At the LAK ΔSCF on r²SCAN geometries level, a hydroxyl's O at interstitial H (charge +1) in amorphous In-Ga-Zn-O (In:Ga:Zn = 2:1:1) (remark: a learned potential made the glass; some sites aren't minima in HSE06; some sites include a lasting rearrangement of the glass) shows an intersite spread in the chemical shift of the O 1s photoelectron binding energy (1σ, 27 sites) of 0.36 eV.

According to HSE06 ΔSCF on r²SCAN geometries, the O atom (of those within 4 Å) whose 1s level changes most at an O vacancy holding one H (charge -1; with two electrons trapped on metals) in amorphous In-Ga-Zn-O (In:Ga:Zn = 4:1:1) (remark: not checked against measurements; a learned potential made the glass; most sites may ionize in a larger cell; some sites aren't minima in HSE06; some sites include a lasting rearrangement of the glass; most sites are probably less stable than at charge +1) has an intersite spread in the chemical shift of the O 1s photoelectron binding energy (1σ, 10 sites) of 0.33 eV.

At the HSE06 ΔSCF on r²SCAN geometries level, the O atom (of those within 4 Å) whose 1s level changes most at an O vacancy holding one H (charge -1; with two electrons trapped on metals) in amorphous In-Ga-Zn oxide (In:Ga:Zn = 1:3:6) (remark: not checked against measurements; a learned potential made the glass; some sites may ionize in a larger cell; some sites aren't minima in HSE06; some sites include a lasting rearrangement of the glass; most sites are probably less stable than at charge +1) shows an intersite spread in the chemical shift of the O 1s photoelectron binding energy (1σ, 12 sites) of 0.46 eV.

According to r²SCAN ΔSCF, the O atom (of those within 4 Å) whose 1s level changes most at interstitial H (charge -1) in amorphous In-Zn mixed oxide with a molar In-to-Zn ratio of 1:3 (remark: not checked against measurements; a learned potential made the glass; some sites include a lasting rearrangement of the glass; most sites probably have a lower form) has an intersite spread in the chemical shift of the O 1s photoelectron binding energy (1σ, 16 sites) of 0.40 eV.

According to HSE06 ΔSCF on r²SCAN geometries, a hydroxyl's O at interstitial H (charge -1; with two electrons trapped on metals) in amorphous In-Ga-Zn oxide (In:Ga:Zn = 1:4:1) (remark: a learned potential made the glass; some sites may ionize in a larger cell; some sites include a lasting rearrangement of the glass; most sites are probably less stable than at charge +1) has an intersite spread in the chemical shift of the O 1s photoelectron binding energy (1σ, 8 sites) of 0.53 eV.

According to r²SCAN ΔSCF, the O atom (of those within 4 Å) whose 1s level changes most at an O vacancy holding one H (charge +1) in amorphous InGaZnO4 of low density (5.53 g/cm³) (remark: not checked against measurements; a learned potential made the glass; some sites aren't minima in HSE06; some sites include a lasting rearrangement of the glass) has an intersite spread in the chemical shift of the O 1s photoelectron binding energy (1σ, 24 sites) of 0.51 eV.

At the HSE06 ΔSCF on r²SCAN geometries level, a hydroxyl's O at interstitial H (charge -1; with two electrons trapped on metals) in amorphous In-Ga-Zn oxide (In:Ga:Zn = 2:2:1) (remark: a learned potential made the glass; some sites may ionize in a larger cell; some sites aren't minima in HSE06; some sites include a lasting rearrangement of the glass; most sites are probably less stable than at charge +1) shows an intersite spread in the chemical shift of the O 1s photoelectron binding energy (1σ, 32 sites) of 0.51 eV.

At the HSE06 ΔSCF on r²SCAN geometries level, the O atom (of those within 4 Å) whose 1s level changes most at an O vacancy holding one H (charge +1) in amorphous In-Ga-Zn-O (In:Ga:Zn = 5:1:3) (remark: not checked against measurements; a learned potential made the glass; some sites aren't minima in HSE06; some sites include a lasting rearrangement of the glass) shows an intersite spread in the chemical shift of the O 1s photoelectron binding energy (1σ, 12 sites) of 0.39 eV.

According to HSE06 ΔSCF on r²SCAN geometries, a hydroxyl's O at interstitial H (charge +1) in amorphous In-Zn oxide (In:Zn = 1:2) (remark: a learned potential made the glass; some sites aren't minima in HSE06; some sites include a lasting rearrangement of the glass) has an intersite spread in the chemical shift of the O 1s photoelectron binding energy (1σ, 8 sites) of 0.42 eV.

At the LAK ΔSCF on r²SCAN geometries level, a hydroxyl's O at an O vacancy holding two H (charge +2) in amorphous In-Ga-Zn oxide (In:Ga:Zn = 1:1:2) (remark: a learned potential made the glass; some sites include a lasting rearrangement of the glass) shows an intersite spread in the chemical shift of the O 1s photoelectron binding energy (1σ, 5 sites) of 0.28 eV.

At the HSE06 ΔSCF on r²SCAN geometries level, the O atom (of those within 4 Å) whose 1s level changes most at an O vacancy holding one H (charge -1; with two electrons trapped on metals) in amorphous In-Ga-Zn-O (In:Ga:Zn = 2:1:2) (remark: not checked against measurements; a learned potential made the glass; most sites may ionize in a larger cell; some sites aren't minima in HSE06; some sites include a lasting rearrangement of the glass; most sites are probably less stable than at charge +1) shows an intersite spread in the chemical shift of the O 1s photoelectron binding energy (1σ, 10 sites) of 0.56 eV.

According to LAK ΔSCF on r²SCAN geometries, the O atom (of those within 4 Å) whose 1s level changes most at an O vacancy holding one H (charge -1; with two electrons trapped on metals) in amorphous In-Ga-Zn oxide (In:Ga:Zn = 2:1:3) (remark: not checked against measurements; a learned potential made the glass; some sites may ionize in a larger cell; some sites include a lasting rearrangement of the glass; most sites are probably less stable than at charge +1) has an intersite spread in the chemical shift of the O 1s photoelectron binding energy (1σ, 6 sites) of 0.50 eV.

At the r²SCAN ΔSCF level, the O atom (of those within 4 Å) whose 1s level changes most at an O vacancy holding one H (charge +1) in amorphous In-Ga-Zn-O (In:Ga:Zn = 1:2:1) (remark: not checked against measurements; a learned potential made the glass; some sites include a lasting rearrangement of the glass) shows an intersite spread in the chemical shift of the O 1s photoelectron binding energy (1σ, 12 sites) of 0.34 eV.

According to HSE06 ΔSCF on r²SCAN geometries, a hydroxyl's O at interstitial H (charge -1; with two electrons trapped on metals) in amorphous In-Ga mixed oxide with a molar In-to-Ga ratio of 2:1 (remark: a learned potential made the glass; some sites may ionize in a larger cell; some sites aren't minima in HSE06; some sites include a lasting rearrangement of the glass; most sites are probably less stable than at charge +1) has an intersite spread in the chemical shift of the O 1s photoelectron binding energy (1σ, 8 sites) of 0.76 eV.

At the HSE06 ΔSCF on r²SCAN geometries level, the O atom (of those within 4 Å) whose 1s level changes most at an O vacancy (charge +2) in amorphous In-Zn mixed oxide with a molar In-to-Zn ratio of 2:1 (remark: not checked against measurements; a learned potential made the glass; some sites include a lasting rearrangement of the glass) shows an intersite spread in the chemical shift of the O 1s photoelectron binding energy (1σ, 8 sites) of 0.38 eV.

At the LAK ΔSCF on r²SCAN geometries level, the O atom (of those within 4 Å) whose 1s level changes most at an O vacancy (charge +2) in amorphous In-Ga-Zn oxide (In:Ga:Zn = 1:3:2) (remark: not checked against measurements; a learned potential made the glass; some sites include a lasting rearrangement of the glass) shows an intersite spread in the chemical shift of the O 1s photoelectron binding energy (1σ, 19 sites) of 0.48 eV.

According to LAK ΔSCF on r²SCAN geometries, the O atom (of those within 4 Å) whose 1s level changes most at an O vacancy holding one H (charge -1; with two electrons trapped on metals) in amorphous Ga-Zn mixed oxide with a molar Ga-to-Zn ratio of 1:1 (remark: not checked against measurements; a learned potential made the glass; most sites are probably less stable than at charge +1) has an intersite spread in the chemical shift of the O 1s photoelectron binding energy (1σ, 6 sites) of 0.62 eV.

At the r²SCAN ΔSCF level, the O atom (of those within 4 Å) whose 1s level changes most at an O vacancy holding one H (charge -1; with two electrons trapped on metals) in amorphous In-Ga-Zn oxide (In:Ga:Zn = 3:1:1) (remark: not checked against measurements; a learned potential made the glass; most sites may ionize in a larger cell; some sites include a lasting rearrangement of the glass; most sites are probably less stable than at charge +1) shows an intersite spread in the chemical shift of the O 1s photoelectron binding energy (1σ, 9 sites) of 0.50 eV.

At the LAK ΔSCF on r²SCAN geometries level, the O atom (of those within 4 Å) whose 1s level changes most at an O vacancy holding one H (charge -1; with two electrons trapped on metals) in amorphous In-Ga-Zn-O (In:Ga:Zn = 10:1:1) (remark: not checked against measurements; a learned potential made the glass; most sites may ionize in a larger cell; some sites include a lasting rearrangement of the glass; most sites are probably less stable than at charge +1) shows an intersite spread in the chemical shift of the O 1s photoelectron binding energy (1σ, 9 sites) of 0.36 eV.

According to r²SCAN ΔSCF, the O atom (of those within 4 Å) whose 1s level changes most at an O vacancy holding one H (charge +1) in amorphous In₂O₃ (a-In₂O₃) (remark: not checked against measurements; a learned potential made the glass; some sites include a lasting rearrangement of the glass) has an intersite spread in the chemical shift of the O 1s photoelectron binding energy (1σ, 12 sites) of 0.31 eV.

At the HSE06 ΔSCF on r²SCAN geometries level, the O atom (of those within 4 Å) whose 1s level changes most at an O vacancy holding one H (charge -1; with two electrons trapped on metals) in amorphous In-Ga-Zn-O (In:Ga:Zn = 2:3:1) (remark: not checked against measurements; a learned potential made the glass; most sites may ionize in a larger cell; some sites include a lasting rearrangement of the glass; most sites are probably less stable than at charge +1) shows an intersite spread in the chemical shift of the O 1s photoelectron binding energy (1σ, 6 sites) of 0.54 eV.

At the r²SCAN ΔSCF level, the O atom (of those within 4 Å) whose 1s level changes most at an O vacancy (charge +2) in amorphous In-Ga mixed oxide with a molar In-to-Ga ratio of 3:1 (remark: not checked against measurements; a learned potential made the glass; some sites include a lasting rearrangement of the glass) shows an intersite spread in the chemical shift of the O 1s photoelectron binding energy (1σ, 16 sites) of 0.34 eV.

At the HSE06 ΔSCF on r²SCAN geometries level, the O atom (of those within 4 Å) whose 1s level changes most at an O vacancy holding one H (charge -1; with two electrons trapped on metals) in amorphous In-Ga-Zn-O (In:Ga:Zn = 1:1:4) (remark: not checked against measurements; a learned potential made the glass; most sites may ionize in a larger cell; some sites include a lasting rearrangement of the glass; most sites are probably less stable than at charge +1) shows an intersite spread in the chemical shift of the O 1s photoelectron binding energy (1σ, 12 sites) of 0.57 eV.

At the HSE06 ΔSCF on r²SCAN geometries level, the O atom (of those within 4 Å) whose 1s level changes most at an O vacancy holding one H (charge +1) in amorphous Ga-Zn mixed oxide with a molar Ga-to-Zn ratio of 2:1 (remark: not checked against measurements; a learned potential made the glass; some sites include a lasting rearrangement of the glass) shows an intersite spread in the chemical shift of the O 1s photoelectron binding energy (1σ, 6 sites) of 0.74 eV.